{"formula": "InP(110) slab, initially bare, with Br surface coverage of 2.7 atoms per square nanometre", "case": "reaction 1/2 Br2(g) → Br(surface), 1.47 nm² cell", "xc": "r2SCAN+rVV10", "remark": "this method missed its lab check on metals; a rebuilt layer, which a real surface needn't reach", "mean reaction energy (from zero up to this coverage) [eV]": -1.82, "mean reaction energy (from 1.4 per nm² up to this coverage) [eV]": -2.16}
{"formula": "orthorhombic Ca-Ni-In compound CaNiIn4", "sg": "Cmcm", "xc": "r2SCAN", "remark": "not checked against measurements", "share of the projected density of states at the Fermi level (Ca s orbitals) [%]": 1, "share of the projected density of states at the Fermi level (Ca d orbitals) [%]": 5, "share of the projected density of states at the Fermi level (Ni s orbitals) [%]": 1, "share of the projected density of states at the Fermi level (Ni p orbitals) [%]": 1, "share of the projected density of states at the Fermi level (Ni d orbitals) [%]": 18, "share of the projected density of states at the Fermi level (In s orbitals) [%]": 14}
{"formula": "the gas-phase ligand exchange WHCl4 + SiH4 → WH2Cl3 + SiH3Cl", "xc": "PBE0-D3(BJ)//ωB97X-D3(BJ) (ωB97X-V for some structures)", "remark": "not checked against measurements; strong spin-orbit coupling is left out", "activation enthalpy at 298 K (from separated reactants, doublet path) [kJ/mol]": 32.5}
{"formula": "surface reaction SiH2I2(ads) → SiHI2(ads) + H(ads) on Ni/Si-terminated NiSi(111) initially covered with CO at 8.6 per nm²", "case": "1.16 nm² cell", "xc": "harmonic transition-state theory on RPBE//rev-vdW-DF2", "remark": "the surface itself rearranges; the layer rearranges into a higher form than its reference, and a lower one may exist; the barrier may be too low, as DFT didn't follow the whole path", "log10 of the backward rate constant in s⁻¹ (300 °C, per site at unit coverages)": -2.8, "log10 of the reaction probability per collision from the gas (300 °C, if the layer doesn't block it)": -32.9}
{"formula": "a-In-Zn-O (cation ratio In:Zn = 5:1)", "case": "In atom (bonded to 5 O; 3.43 Å from the defect) at an O vacancy holding one H (charge +1; as H on metal; the missing O was bonded to 4 In; nearest metals In at 2.0 Å, In at 2.4 Å, In at 2.4 Å, In at 2.9 Å and In at 3.4 Å)", "xc": "LAK on r2SCAN geometries", "remark": "such values missed their lab check, which had only other elements; a learned potential made the glass", "quadrupole coupling C_Q of ¹¹⁵In [MHz]": 192}
{"formula": "bare Mo(110)", "case": "band of the antisymmetric N-H stretch of NH2 bonded to two Mo (one mode per cell) at the reacting site before the step NH2* → NH* + H* (earlier: NH2 is adsorbed alone), 1.1 nm² cell", "xc": "PBEsol", "remark": "such values missed their lab check in r2SCAN+rVV10", "harmonic wavenumber [cm-1]": 3410}
{"formula": "gas-phase dissociative electron attachment e⁻ + As(NH2)(NHtBu)2 → As(NH2)(NHtBu) + NHtBu⁻", "xc": "ωB97M-V//ωB97X-D3(BJ)", "remark": "not checked against measurements", "thermochemical threshold energy at 0 K [eV]": 2.04}
{"formula": "Ti2CN", "sg": "I41/amd", "case": "Mn on N's site, an ordered alloy", "xc": "RPBE on r2SCAN geometries", "remark": "not checked against measurements", "solution energy (against bulk Mn and N2) [eV]": 6.61}
{"formula": "α-Al2O3", "sg": "R-3c", "case": "Ca on Al's site next to interstitial Cu, charge +2, spin 1, about C1 symmetry, nucleus: O with 1 Cu at 1.87 Å, 3 Al at 1.88 to 2.10 Å and 1 Ca at 2.33 Å, 1.87 Å from the atom with the most spin", "xc": "HSE06", "principal ¹⁷O hyperfine value (smallest in size) [MHz]": -0.78, "principal ¹⁷O hyperfine value (middle in size) [MHz]": -0.91, "principal ¹⁷O hyperfine value (largest in size) [MHz]": -54.3, "core-polarization part of the isotropic ¹⁷O hyperfine coupling [MHz]": 14.2}
{"formula": "fifth transition state in the aqueous cleavage of the Si-N bond of Si(NH2)2(OH)-NHSiH3 (a cluster model of silicon nitride) by H3PO4", "case": "6 further explicit waters, etchant at 1 mol/L, associative path; at this point: 2 H transfers", "xc": "B3LYP-D4/C-PCM", "Si-N distance (bond to the leaving group) [Å]": 1.857, "magnitude of the imaginary frequency [cm-1]": 783}
{"formula": "hafnium zirconium oxide (HfZrO4)", "sg": "Pc", "case": "Y_Hf-Al_Hf, polar orthorhombic phase, Hf and Zr in alternate (001) planes, charge -1, spin 1/2, about C1 symmetry, nucleus: Hf with 7 O at 2.06 to 2.22 Å, 3.63 Å from the atom with the most spin", "xc": "DD-PBE0 on HSE06 geometries", "remark": "this charge is never the stable one; the isotropic part lacks core polarization", "isotropic ¹⁷⁷Hf hyperfine coupling a [MHz]": -8.25, "axial ¹⁷⁷Hf hyperfine coupling b (A∥ = a + 2b) [MHz]": 0.29}
{"formula": "clean GaSb(110)", "case": "reaction CCl4(g) → CCl3* + Cl* (dissociative adsorption; CCl3 goes to the Sb atom and Cl to the Ga atom) at two bonded surface atoms (bare Ga and bare Sb), 1.58 nm² cell", "xc": "r2SCAN+rVV10", "remark": "not checked against measurements", "adsorption energy before reaction (negative if bound) [eV]": -0.43, "reaction energy (from the separated reactants to the product) [eV]": -2.11}
{"formula": "a-In-Ga-O (cation ratio In:Ga = 2:1)", "case": "O atom (bonded to 4 In; 3.81 Å from the defect) at an O vacancy holding one H (charge +1; as H on metal; the missing O was bonded to 2 In and 1 Ga; nearest metals Ga at 1.9 Å, In at 2.3 Å, In at 2.6 Å, In at 3.2 Å and In at 3.4 Å)", "xc": "r2SCAN", "remark": "such values missed their lab check; a learned potential made the glass", "quadrupole coupling C_Q of ¹⁷O [MHz]": -2.98, "field-gradient asymmetry η": 0.34}
{"formula": "a-InGaZnO4 (cooling rate 3 K/ps)", "case": "O atom (neighbours Ga at 1.83 Å (which has 4 O), Ga at 1.84 Å (4 O), In at 2.33 Å (4 O); 3.62 Å from the defect) at an O vacancy (charge 0; the missing O was bonded to 1 In, 1 Ga and 1 Zn; nearest metals Zn at 1.5 Å, In at 1.6 Å, Ga at 2.6 Å, Ga at 3.3 Å and In at 3.7 Å)", "xc": "LAK with a full core hole on r2SCAN geometries", "remark": "such values missed their lab check; a learned potential made the glass", "shift of the onset of the O K-edge absorption (relative to the same atom without the defect) [eV]": -0.31, "shift of the centroid of the O K-edge absorption (relative to the same atom without the defect) [eV]": -0.01}
{"formula": "beta-Si3N4", "case": "B_Si-Al_Si, charge -1, spin 1/2, about Cs symmetry, nucleus: Si with 4 N at 1.73 to 1.76 Å, 3.22 Å from the atom with the most spin, mean of 2 alike", "xc": "PBEsol on HSE06 geometries", "remark": "the isotropic part lacks core polarization", "isotropic ²⁹Si hyperfine coupling a [MHz]": 4.33, "axial ²⁹Si hyperfine coupling b (A∥ = a + 2b) [MHz]": -0.52}
{"formula": "zinc-blende GaAs", "sg": "F-43m", "case": "N_As-Cu_Ga, in its lowest form at each charge", "xc": "HSE06", "remark": "the spin is unsure; a charge isn't stable at this strain", "change in formation energy at +2% biaxial strain in the (001) plane in the most favourable orientation (charge 0) [meV]": 307}
{"formula": "homogeneous gas-phase abstraction Al(CH3CH(CH3)O)(CH3)2 + NH2 ⟶ Al(CH3CH(CH2)O)(CH3)2 + NH3", "xc": "ωB97M-V//ωB97X-D3(BJ)", "reaction enthalpy at 298 K [kJ/mol]": -18.3, "Gibbs energy of reaction at 100 °C and 1 bar [kJ/mol]": -17.8, "Gibbs energy of reaction at 200 °C and 1 bar [kJ/mol]": -17.9, "Gibbs energy of reaction at 300 °C and 1 bar [kJ/mol]": -18.2, "Gibbs energy of reaction at 400 °C and 1 bar [kJ/mol]": -18.6}
{"formula": "a-In-Ga-O (cation ratio In:Ga = 1:2)", "case": "O atom (neighbours Ga at 1.84 Å (which has 4 O), Ga at 1.86 Å (4 O), Ga at 2.00 Å (5 O)), defect-free, quenched sample 5, 1 eV broadening, energy scale calibrated to ZnO's measured peak", "xc": "r2SCAN with half a core hole", "remark": "such values missed their lab check; a learned potential made the glass", "onset of the O K-edge absorption (where the cross-section reaches 0.25 Mb) [eV]": 532.33, "centroid of the O K-edge absorption (over 528 to 548 eV) [eV]": 539.62, "peak energy of the O K-edge absorption (1st of 4 peaks) [eV]": 534.2, "peak energy of the O K-edge absorption (2nd of 4 peaks) [eV]": 536.3, "peak energy of the O K-edge absorption (3rd of 4 peaks) [eV]": 540.6, "peak energy of the O K-edge absorption (4th of 4 peaks) [eV]": 546.4}
{"formula": "h-BN", "sg": "P63/mmc", "case": "Be on B's site next to Be on B's site, at the measured lattice, charge 0, spin 1, about C1 symmetry, nucleus: B with 3 N at 1.42 to 1.44 Å, 1.42 Å from the atom with the most spin", "xc": "HSE06", "quadrupole coupling eQVzz/h of ¹¹B [MHz]": 3.89, "field-gradient asymmetry η": 0.02, "net spin on the atom (in its Voronoi cell) [electrons]": 0.009, "net s spin on the atom (in its PAW sphere) [electrons]": -0.004, "net p spin on the atom (in its PAW sphere) [electrons]": -0.007}
{"formula": "amorphous SiO2 with 4.1 F per nm²", "case": "etch step (*O)2SiF2 + CH3F(g) → (*O)SiF3 + *OCH3 (CH3F breaking the Si-O back bond; once the site has reacted with 1 HF), at the Si that starts bonded to F at 1.56, F at 1.57, O at 1.60 and O at 1.60 Å, whose 1.60 Å bond breaks, 1.45 nm² cell", "xc": "transition-state theory on r2SCAN+rVV10", "remark": "this method missed its lab check on barriers; one patch of a glass that a learned potential made; one site of one small amorphous model; the surface is metastable, as it has a lower form", "log10 of the rate of crossing the barrier in s⁻¹ (from the gas at 1 Torr, per free site, 25 °C)": -31.6, "log10 of the rate of crossing the barrier in s⁻¹ (from the gas at 1 Torr, per free site, 250 °C)": -17.3, "log10 of the rate of crossing the barrier in s⁻¹ (from the gas at 1 Torr, per free site, 600 °C)": -9.5, "log10 of the rate constant of crossing the barrier in s⁻¹ (from the adsorbed state, 25 °C)": -26.3, "log10 of the rate constant of crossing the barrier in s⁻¹ (from the adsorbed state, 250 °C)": -10.0, "log10 of the rate constant of crossing the barrier in s⁻¹ (from the adsorbed state, 600 °C)": -1.2}
{"formula": "V_O–NH complex near the o-HfO2(100)/a-SiO2 interface", "case": "0.7 Å into the orthorhombic HfO2 from interface 1", "xc": "HSE06", "remark": "one site in one model; the passivant doesn't stay bonded at the defect; its depth differs with its charge; this method missed its lab check", "transition level above valence band of orthorhombic HfO2 (+4/+2) [eV]": 2.09, "transition level above valence band of orthorhombic HfO2 (+2/0) [eV]": 2.40}
{"formula": "hexagonal vanadium silicide (VSi2)", "sg": "P6_222", "case": "randomly distributed Si vacancies, 5.8 per 100 lattice sites, or 9% of the Si sites, begun with parallel moments, atoms at rest, averaged over directions, two spin channels in parallel", "xc": "r2SCAN + Kubo-Greenwood on PBEsol geometries", "remark": "spin mixing could raise it; the host has few or slow carriers, so it may be off severalfold; some moments ended antiparallel, which may not be the lowest order; this functional tends to overestimate metals' moments", "residual resistivity [μΩ cm]": 177, "residual resistivity per defect concentration [μΩ cm per % of sites]": 30}
{"formula": "tetragonal tungsten silicide (WSi2)", "sg": "I4/mmm", "case": "freestanding 2-nm-diameter nanowire oriented along the [110] direction, 106 atoms per repeat, as W36Si70, 300 K, current along the wire", "xc": "PBEsol on rescaled r2SCAN geometries", "remark": "not checked against measurements", "ballistic conductance [G₀]": 9.30, "ballistic conductance per cross-sectional area [×10¹⁵ S/m²]": 0.231, "ratio to the bulk's ballistic conductance per area": 1.68, "ratio to the bulk's conductivity (at the same constant relaxation time)": 0.488}
{"formula": "HfBr2(ads) → HfBr(ads) + Br(ads) on HfSi(210) (Si termination, b < c < a setting)", "xc": "r2SCAN+rVV10//rev-vdW-DF2", "remark": "this method puts whole depositions too far uphill", "reaction energy (each species adsorbed separately) [eV]": 1.19}